Calculated properties

Compound	Symmetry	Functional	Density of states within about 0.2 eV of the Fermi energy [states/eV per atom]
Ir2Ru4WTa	#12	r²SCAN+SOC	0.776